[r²SCAN with HSE06 band edges] Lu5GaS9 in #2, Zr on the Lu site (ZrLu), atomic position 2i: 0.36, 0.16, 0.77 (remark: further charges may be stable): luminescence band width at 300 K for capture of a hole by the defect with charge 0 = 0.36 eV
[hybrid DFT (HSE06)] Nb2Se9 in #2, (10-1)-oriented surface, terminated by Se over Se and Se, from the bulk band edges: EA = 3.73 eV
[r²SCAN+U] beta-CoB4O7, (100)-oriented surface, terminated by O over B: height of occupied surface states above the valence-band maximum (VBM) = 0.80 eV, mean in-plane tensile surface stress = 2.7 N/m
[DFT (r2SCAN)] SrCu3O4 in P4/mmm, (001) surface, ending in Cu3O4 over Sr and, on the other side, ending in Sr over Cu3O4: γ_avg = 0.81 J/m², mean tensile surface stress τ (in-plane average) = -0.5 N/m
[hybrid DFT (HSE06)] Ba2Ni2ClF7 in #11, (100)-oriented surface, terminated by 2 F over 2 F and Ba, from the bulk band edges: VBM depth below vacuum = 7.53 eV
[DFT (r2SCAN)] MnB in #63: site-resolved magnetic moment (Mn) = 2.16 Bohr magnetons, site-resolved magnetic moment (B) = -0.11 Bohr magnetons
[r²SCAN with HSE06 band edges] Li2HfO3 in C2/c, C on O's site, site 8f at 0.23 0.42 0.51 (remark: further charges may be stable): spectral width of the emission at T = 300 K (e⁻ capture, initial q = +4) = 0.92 eV
[hybrid DFT (HSE06)] beta-Ga2O3 in #12, Si–Zn complex (SiGa–ZnGa) (remark: shallow levels aren't counted): most positive stable charge state = 1 e, most negative stable charge state = 0 e
[r²SCAN with HSE06 band edges] SrAl2S4 in #70, Eu on the Sr site (EuSr), on the 8a site, fractional coordinates 0.12, 0.12, 0.12: ZPL position for electron capture by a center of charge +1 = 3.66 eV, lattice relaxation energy for electron capture by the +1 charge state = 0.28 eV, mean phonon energy ħω for electron capture at q = +1 = 36 meV, S (Huang–Rhys, lower bound) for e⁻ capture at q = +1 = 7.8, classical electron capture barrier for charge state +1 = 10.02 eV, emission peak energy for radiative electron capture in charge state +1 = 3.38 eV
[r²SCAN+rVV10] YAgBi2 in #129, (100)-oriented surface, terminated by YAgBi2 over YAgBi2: work function Φ = 4.16 eV
[hybrid DFT (HSE06)] Nd(NH2SO3)3·2H2O in #2 (remark: 4f levels left out): computed single-layer band gap = 6.85 eV
[DFT (r2SCAN)] L21 LaAg2In, (100)-oriented surface, terminated by a half layer of Ag over LaIn: γ_surf = 1.01 J/m²
[r²SCAN with HSE06 band edges] ordered In0.25Al0.75N in #8, vacancy on the Al sublattice (VAl), on the 2a site, fractional coordinates 0.75, 0, 0.09 (remark: further charges may be stable): trap level Et − Ev (-2/-3) = 2.48 eV, trap depth Ec − Et (-2/-3) = 1.02 eV
[r²SCAN with HSE06 band edges] Bi2S6O21 in P-1, O vacancy, site 2i at 0.23 0.7 0.03 (remark: further charges may be stable): zero-phonon line for hole capture in charge state -1 = 3.90 eV, relaxation energy for hole capture in charge state -1 = 1.81 eV, ⟨ħω⟩ (h⁺ capture, initial q = -1) = 69 meV, classical barrier ΔEb for non-radiative hole capture in the -1 charge state = 0.60 eV, emission maximum assuming radiative hole capture by a center of charge -1 = 2.09 eV, luminescence band width at 300 K for capture of a hole by the defect with charge -1 = 0.89 eV
[DFT (r2SCAN)] Zn0.255Cd0.745S in F-43m, random alloy: formation enthalpy = -0.84 eV atom⁻¹
[r²SCAN+rVV10 with HSE06 band edges] MgIn2SnAs4 in #121, H in an interstitial position (H_i): trap level Et − Ev (+1/0) = 0.91 eV, trap depth Ec − Et (+1/0) = 0.01 eV